near-interfacial V_O defect containing 2 added H atoms, a-ZrO2 on a-SiO2, depth in a-ZrO2 = 1.2 Å, relative to interface 1 by DFT-r2SCAN (remark: one site in one model; not checked against measurements) -> binding energy (positive if bound) relative to 2 separate atoms of interstitial H 4.6 Å into the amorphous ZrO2 (Fermi level at the CBM of amorphous ZrO2) 0.33 eV